{"formula": "Ni7Fe5", "sg": "C2/m, No. 12", "xc": "r2SCAN", "shear modulus [GPa]": 67, "Young's modulus [GPa]": 179}